DFT results

clean (110) surface of GaAs, reaction Ga(CH3)3(g) → Ga(CH3)2* + CH3* (dissociative adsorption; Ga(CH3)2 goes to the Sb atom and CH3 to the Ga atom) at two bonded surface atoms (bare Ga and bare Sb), A = 1.35 nm² per surface cell by r2SCAN+rVV10 => d(Ga–Sb) at the TS (bond formed) 2.66 Å, d(C–Ga) at the TS (bond formed) 2.04 Å, TS bond length of the Ga–C bond that is cleaved 2.58 Å, ν_i(TS), lower bound 29 1/cm